DFT results

Pb₃TeO₄I₂ (010) [No. 38], slab thickness = 11.4 Å; SCAN+rVV10; E_vac − E_VBM 6.6 eV
PtTe₂ [No. 186], 2D sheet, 1-layer-thick film; r2SCAN+D3(BJ); E_vac − E_VBM 4.9 eV